Computed values

Q: What does PBE+D3(BJ) give for a Cl_Se center in HfTeSe [P3m1, #156] (1 in 9)?
A: The unit-cell parameter a is 3.783 Å, the c is 6.384 Å, the average bond length at the dopant site (3 nearest neighbors) is 2.676 Å and the atomic volume change ΔΩ/Ω0 is -0.337 %.

Task: estimate the PBEsol result for In2Si2O7 [C2/m, #12].
Answer: theoretical band-gap energy 2.68 eV

Task: estimate the r2SCAN result for Cd3ZnSe2Te2 [Cmm2].
Answer: volume per atom 30.2 A^3/atom

Task: estimate the PBEsol result for the (100) surface of Mg3SSeTe [Imm2] (8.5 Å film).
Answer: surface energy σ 0.45 J/m²

Q: What does r2SCAN give for ScSbSe2Te [R3m, #160]?
A: The conduction-band effective mass is 0.78 m0.

Task: estimate the PBEsol result for a (010)-oriented surface of CoFe [Cmmm, #65] (12.0 Å film).
Answer: surface energy σ 2.65 J/m²

Q: What does PBE give for a (0001)-oriented surface of RuIr2 [P-3m1, #164] (6.7 Å film)?
A: The surface energy σ is 2.02 J/m².

Task: estimate the PET-MAD-S 1.6 (machine-learned potential) result for a Nb_Hf^0 center in HfNbCN [P4/mmm, #123] (32-atom cell, from the pure elements).
Answer: formation enthalpy 1.26 eV

Task: estimate the PBE result for In2GaSb3 [Imm2, #44].
Answer: theoretical band-gap energy 0.00 eV

Q: What does PBE give for an As_S center in a sheet of SnS2 (1 in 24)?
A: The net spin magnetization integrated over the cell is 1 μB and the largest on-site spin moment is 0.208 μB.

Task: estimate the PBE result for Bi3FeNi2S8 [R-3m, #166] (remark: doubtful).
Answer: E_f -0.19 eV/atom

Task: estimate the LDA result for HgSbS3 [P-1, #2].
Answer: lowest optical phonon frequency at Γ (imaginary shown as negative) 18.72 cm^-1

In the lab, Al2O3 (phase not stated) shows an electron affinity of 1.35 eV.
Q: What does PBEsol give for a (110)-oriented surface of theta-Al2O3 (8.6 Å film)?
A: The electron affinity (EA) is 3.50 eV.

Task: estimate the HSE06@PBE result for Sb4SSeTe4 [Pm, #6].
Answer: theoretical band-gap energy 0.57 eV

Task: estimate the r2SCAN result for a N_P center (next to 3 Al and 1 P) in GaAlP2 [R3m, #160] (1 in 14).
Answer: energy of substitution 0.10 eV

As measured, the (111) surface of CaF2 (Fm-3m) has a surface energy of 0.45 J/m² (fluorite, single crystal, (111) face, cleavage).
Task: estimate the PBEsol result for a (111)-oriented surface of cubic CaF2 (6.3 Å film).
Answer: surface energy σ 0.41 J/m²